{"compound": "bare Cu₂O(111) surface", "system": "Si atom (in H8NSi3; bonded to 3 H and N) of reacted trisilylamine (split into H8NSi3 (on Cu and O) and H (on Cu)), coverage 0.81 × 10¹⁴ cm⁻²", "method": "r2SCAN on r2SCAN+rVV10 geometries", "remark": "another termination may be more stable; the surface is metastable, as it has a lower form; other products may be lower", "ground-state q_Bader(Si) [e]": 2.71, "Bader charge on Si in the core-hole state, including the charge of the hole [e]": 1.96, "number of electrons gained by the adsorbate on core-hole formation from Bader analysis, which overestimates the charge transfer": 0.32}
{"compound": "gaseous GaH2(NMe3)", "system": "name: dihydrido(trimethylamine)gallium", "method": "binary-encounter-Bethe (BEB) theory on G0W0 levels//ωB97X-D3(BJ)", "remark": "not checked against measurements", "σ_ion (total, electron impact, 50 eV) [Å²]": 15.0, "σ_ion (total, electron impact, 70 eV) [Å²]": 15.7, "σ_ion (total, electron impact, 100 eV) [Å²]": 15.2, "σ_ion (total, electron impact, 200 eV) [Å²]": 12.1, "σ_ion (total, electron impact, 500 eV) [Å²]": 7.32, "σ_ion (total, electron impact, 1000 eV) [Å²]": 4.54}
{"compound": "aqueous-phase reaction of HF₂⁻ and NH₄⁺ with the silicon cluster model SiH(OH)₂-SiH₃ that breaks the Si–Si bond", "system": "with 3 extra water molecules treated explicitly, 1 mol L⁻¹ preassembled etchant, via an associative pathway", "method": "PBE0-D3(BJ)/SMD//B3LYP-D4", "remark": "this method missed its lab check; in ωB97M-V/SMD it lies below a neighboring minimum, so is no barrier from that side", "Gibbs free energy change at 25 °C from the separated reactants to the third transition state (3 H transfers) [kJ mol⁻¹]": 33.6}
{"compound": "ligand exchange in water ([Mn(H₂PO₄)(H₂O)₅]⁺ + H₂PO₄⁻ ⇄ [Mn(H₂PO₄)₂(H₂O)₄] + H₂O)", "system": "ligand, in any protonation state: phosphate", "method": "PBE0-D3(BJ)/SMD//B3LYP-D4 with 12 explicit outer waters", "remark": "the same calculation in ωB97M-V/SMD missed its lab check; the method's mean absolute error on like measurements is 3.3 log units", "log stability constant (log₁₀ K) at 25 °C": 1.2}
{"compound": "HfO2 on Si(001)", "system": "added F atom (bonded to 1 Si at 1.67 Å and 1 Hf at 2.66 Å with an angle of 119°; 0.5 Å into the amorphous HfO2 from the interface) at an O vacancy with added F (charge +1; 0.5 Å into the amorphous HfO2 from the interface) in a stack", "method": "HSE06", "remark": "one small model of the interface", "ground-state IAO charge of F [e]": -0.53}
{"compound": "HfO₂ (amorphous, bare surface)", "system": "surface O atom (bonded to H and 2 Hf; 0.5 Å below the adsorbate-free surface's top heavy atom) beside reacted HBr (split into Br (on Hf) and H (on O)), coverage 0.84 × 10¹⁴ cm⁻²", "method": "r2SCAN on r2SCAN+rVV10 geometries", "remark": "one small patch, and a learned potential made the glass; other products may be lower", "ground-state q_Bader(O) [e]": -1.33, "Bader charge on O in the core-hole state, including the charge of the hole [e]": -0.81}
{"compound": "bare β-Si₃N₄ (0001) surface", "system": "F atom (in C2F3; bonded to C; F-C 1.31 Å) of reacted hexafluorobutadiene (split into C2F3 (on N and Si), C2F2 (on N and Si) and F (on Si)), coverage 0.67 × 10¹⁴ cm⁻²", "method": "PBEsol ΔSCF on r2SCAN+rVV10 geometries", "remark": "not checked against measurements; the surface is metastable, as it has a lower form; other products may be lower; less sure, as electrons probably drifted into a level that the hole pulls down", "ΔBE F 1s vs. gaseous C₄F₆ reference (F bonded to C, r(F–C) 1.35 Å) [eV]": -0.13}
{"compound": "diffusion of the interstitial N along the coincidence interface of RhAl(110) with O-terminated α-quartz SiO2(0001)", "system": "10:6 lattice match, 0° rotation, strains of 0.9% and -1.1% in SiO₂", "method": "r2SCAN", "remark": "this method missed its lab check; an idealized interface; metastable, as the host can rebuild around the defect", "migration energy barrier in the [001] direction [eV]": 2.22, "migration energy barrier in the [1-10] direction [eV]": 2.17, "lowest-direction migration energy relative to bulk [eV]": 1.94, "migration barrier in the easiest direction minus the bulk's, plus the segregation energy [eV]": -1.29}
{"compound": "gas-phase dissociative ionization e⁻ + W(CO)4(py) → W(CO)3(py)⁺ + CO + 2 e⁻", "system": "py: pyridine", "method": "PBE0-D3(BJ)//ωB97X-D3(BJ)", "remark": "not checked against measurements", "thermochemical threshold E_th(0 K) [eV]": 8.81}
{"compound": "rhombohedral perovskite LaAlO₃", "system": "F_O-N_O associate, charge 0, atom: F with 2 Al at 1.96 to 2.08 Å and 4 La at 2.60 to 2.87 Å, part of the defect", "method": "PBEsol ΔSCF on r2SCAN geometries", "remark": "such values missed their lab check, which had only other elements", "F 1s core-level binding energy shift relative to substitutional F on the O site in charge state +1 [eV]": -0.24}
{"compound": "O interstitial near the SiO₂/4H-SiC(11-20) interface", "system": "1.7 Å deep in a-SiO₂ from interface 1, 1 O + 1 Si bonded in charge state 0, 2 Si bonded in charge state -2", "method": "HSE06", "remark": "one site in one model; its rebonding leaves an atom further out short of a bond; its depth differs with its charge; this method missed its lab check", "-1/-2 trap level above the valence band edge of amorphous SiO₂ [eV]": 4.20, "CTL (-1/-2) depth below the a-SiO₂ CBM [eV]": 3.27}
{"compound": "OH-covered β-Ga₂O₃(010) (terminal hydroxyl density 5.8 nm⁻², bridging hydroxyl density 5.8 nm⁻²)", "system": "F atom (bonded to Ga of the surface; accepting an H bond from O) of reacted HF (split into F (on Ga) and H2O (with OH from the slab, with no bond to the surface)), coverage 0.73 × 10¹⁴ cm⁻²", "method": "r2SCAN on r2SCAN+rVV10 geometries", "remark": "other products may be lower", "ground-state q_Bader(F) [e]": -0.77, "Bader charge on F in the core-hole state, including the charge of the hole [e]": 0.00, "number of electrons gained by the adsorbate on core-hole formation from Bader analysis, which overestimates the charge transfer": 0.23}
{"compound": "reaction SiH2Cl2* → SiH2Cl* + Cl* on Si-terminated PtSi(011) (axes b < a < c) precovered with 4.4 PF3 per nm²", "system": "in-plane cell area 1.58 nm²", "method": "rev-vdW-DF2", "remark": "the layer has a lower arrangement that the search missed; the surface itself rearranges; the layer rearranges into a higher form than its reference, and a lower one may exist; the search may have missed a lower arrangement of the layer", "stretched Si-Cl bond length in the TS geometry (bond breaking) [Å]": 2.34, "magnitude of the TS imaginary frequency with the slab atoms held fixed [cm⁻¹]": 118, "total net Bader charge of the adsorbed species in the TS geometry [e]": -0.17, "ΔZPE‡ (forward) [eV]": -0.02}
{"compound": "CdI₂-type ZnBr₂ layer stacked antiparallel on PtSe₂ in the AbC BaC configuration", "system": "stacking sequence read from the bottom up, capital letters denote anions, lattice-matched by strain", "method": "LDA", "remark": "not checked against measurements", "energy referenced to the AbC AcB stacking order [meV per unit cell]": -5.16, "interlayer separation measured between the facing planes of atoms [Å]": 3.055, "potential step (top vacuum minus bottom vacuum) [mV]": 167.8, "interlayer shear mode (SM) frequency for rigid layers [cm⁻¹]": 14.4, "rigid-layer breathing mode frequency [cm⁻¹]": 27.5}
{"compound": "surface reaction SiH₄_ads → SiH₃_ads + H_ads on Mo(110) with 6.2 × 10¹⁴ cm⁻² of preadsorbed I", "system": "in-plane cell area 1.12 nm²", "method": "harmonic transition-state theory on r2SCAN+rVV10//rev-vdW-DF2", "remark": "the same calculation in rev-vdW-DF2 missed its lab check on clean surfaces' barriers; an adsorbed state may be short-lived; the saddle is mainly another motion than the bond's breaking", "log10 of the reverse rate coefficient in s⁻¹ per surface site at 300 °C, for unit coverages of the reacting species": 0.9}
{"compound": "Al₃Sc", "space_group": "#221", "system": "L12 structure, uniaxial-strain loading normal to (100) (transverse strains zero)", "method": "r2SCAN", "minimum eigenvalue of the acoustic tensor at 9% tensile strain [GPa]": 33.0, "minimum eigenvalue of the acoustic tensor at 12% tensile strain [GPa]": 4.0}
{"compound": "gaseous Te(NHMe)(NEtMe)⁺", "system": "doublet, cation of: (ethylmethylamido)(methylamido)tellurium", "method": "ωB97X-D3(BJ)", "remark": "the ion is at best metastable", "length of the shortest bond between central Te and ligand N [Å]": 1.941, "maximum centre-to-ligand Te–N distance [Å]": 1.982, "θ_N-Te-N [deg]": 97}
{"compound": "2H-MoS2 (P63/mmc) with N on 1.56% of the S sites (5.8×10²⁰ cm⁻³)", "system": "bulk layered crystal, periodic array of neutral dopants, at the undoped r2SCAN+rVV10 lattice, no spin-orbit coupling", "method": "r2SCAN on r2SCAN+rVV10 geometries", "remark": "not checked against measurements", "ε_v − ε_F for the undoped host with a jellium background at matched hole concentration [eV]": 0.320}
{"compound": "α-Al₂O₃", "space_group": "#167", "system": "Y_Al-Zr_Al associate, charge 0, spin 1/2, about C3 symmetry, nucleus: Zr with 6 O at 2.05 to 2.16 Å, part of the defect and with the most spin", "method": "r2SCAN on HSE06 geometries", "remark": "hardly checked against measurements for such a metal; much of the isotropic part may be the PAW potential's error; the isotropic part is numerically unsure by about 3 MHz; the orbital term is left out, and may be large; the isotropic part lacks core polarization; in a test radical the isotropic part was over 25% off the all-electron value", "⁹¹Zr isotropic hyperfine coupling constant [MHz]": 40.6}
{"compound": "a 5-atom Pt cluster on monolayer 1T-PtSe2", "system": "lowest flat-lying form", "method": "r2SCAN+rVV10", "shortest Pt-Pt distance in the cluster [Å]": 2.53, "shortest distance to a surface Se atom [Å]": 2.31, "net Bader charge of the cluster [e]": -0.40, "net spin magnetisation of the cluster by Hirshfeld partitioning [μ_B]": 1.1, "cluster–substrate binding energy excluding the relaxation of the detached cluster (positive = bound) [eV]": 5.76}
{"compound": "adsorbed Br atom on the Si-terminated (10-12) surface of NbSi₂ carrying 15.6 preadsorbed Si per nm²", "system": "in-plane cell area 1.53 nm²", "method": "rev-vdW-DF2", "remark": "the surface itself rearranges; the layer rearranges into a lower form than its reference; an adsorbed state may be short-lived; the layer has a lower arrangement that the search missed; the layer is metastable", "nearest surface Si distance from adsorbate Br [Å]": 2.28}
{"compound": "α-cristobalite SiO2(101) with 4.9 single silanols per nm²", "system": "reaction O-Hf(C5H5)2Me* + H2O → O-Hf(C5H5)2(OH)* + CH4 (co-reactant's ligand exchange; following O-H* + HfCp2Me2 → O-Hf(C5H5)2Me* + CH4; the grafted Hf is bonded to one O of the surface), 1.63 nm² cell", "method": "transition-state theory on ωB97M-V//r2SCAN+rVV10", "remark": "r2SCAN+rVV10 missed its lab check on barriers; the saddle may be that of another motion", "lg(r/s⁻¹) per free surface site, gas → TS, 1 Torr, 100 °C": -5.5, "lg(r/s⁻¹) per free surface site, gas → TS, 1 Torr, 200 °C": -3.9, "lg(r/s⁻¹) per free surface site, gas → TS, 1 Torr, 300 °C": -2.9, "lg(r/s⁻¹) per free surface site, gas → TS, 1 Torr, 400 °C": -2.1, "log10 k_ads→TS (k in s⁻¹) at 100 °C": -1.5, "log10 k_ads→TS (k in s⁻¹) at 200 °C": 1.6}
{"compound": "gas-phase dissociation Y(tBu)Cl2 → Y(tBu)Cl + Cl", "method": "CCSD(T)//ωB97X-D3(BJ)", "remark": "not checked against measurements", "BDE at 0 K [eV]": 5.39}
{"compound": "HfZrO4", "space_group": "Pc", "system": "C on O's site next to Y on Hf's site, polar orthorhombic phase, Hf and Zr in alternate (001) planes, charge +1, on the O site with 2 Zr at 2.04 to 2.16 Å and 1 Hf at 2.13 Å, atom: Y with 7 O at 2.15 to 3.00 Å, part of the defect", "method": "r2SCAN ΔSCF", "remark": "such values missed their lab check, which had only other elements", "Y 3d core-level binding energy shift relative to substitutional Y on the Hf site in charge state -1 [eV]": 0.58, "initial-state term of ΔE_B(Y 3d) (reference: Y on the Hf site, defect charge -1) [eV]": 0.65, "core-hole screening contribution to the Y 3d binding-energy shift with respect to substitutional Y_Hf with charge -1 [eV]": -0.07}